Simulation summary

* Bi2O2(TeO3) [Aem2]: r2SCAN+D4 ΔHf -1.32 eV atom⁻¹
* Ni7GaAs2 [I4/mmm]: r²SCAN ΔHf -0.25 eV atom⁻¹